Computed values

Q: What does HSE12s give for C3 Mo1 Ta2 Zr1 [#8]?
A: The calculated VBM–CBM gap is 0.00 eV.